Simulation summary

compound & space group & method & formation energy from the elements [eV per atom] \\
\hline
C11H17N5O & P-1 & r2SCAN+rVV10 & -0.1 \\
hexagonal As$_{7}$Co$_{12}$Y$_{2}$ & P-6, hexagonal & DFT-r2SCAN & -0.4 \\
monoclinic Mn$_{2}$PuSe$_{6}$Tl$_{3}$ & C2/m, monoclinic & r2SCAN+rVV10 & -0.9 \\
monoclinic AgNa$_{3}$Np$_{2}$Te$_{6}$ & C2/m, monoclinic & r2SCAN+rVV10 & -1.0 \\